Simulation summary

trigonal Li2La8Si6O25 (No. 143) was studied in DFT-r2SCAN, where its shear modulus G equals 35 GPa and its E-modulus equals 91 GPa. triclinic MnVW4Se12 (No. 1) was studied in r2SCAN+rVV10, where its shear modulus G equals 28 GPa and its E-modulus equals 69 GPa.